Computed values

## CdHg2SeTe2 [Cmc21]
HSE06 results
remark: doubtful: it includes the strain energy of another functional's geometry
ΔHf: -0.4 eV atom⁻¹

## Zr6N5O [C2/m, #12]
OFR2 results
remark: doubtful: it includes the strain energy of another functional's geometry
ΔHf: -2.1 eV atom⁻¹

## BeZn2Te3 [Imm2, #44]
LDA results
remark: doubtful: it includes the strain energy of another functional's geometry
ΔHf: -0.4 eV atom⁻¹

## FeBi2SnO6 [P2_1/c, #14]
HSE06 results
ΔHf: -1.3 eV atom⁻¹